Computed values

Q: What does r²SCAN+SOC give for the point defect Cd_V in A15 V3Au [Pm-3n, cubic] (1 in 24) (remark: doubtful: it includes the strain energy of another functional's geometry)?
A: The substitution energy is 1.02 eV.